Simulation summary

Formula  Space group  Theory  Maximum polar-mode LO frequency ω_LO [1/cm]
Sr2BiAlS5  Cmc21  r²SCAN  500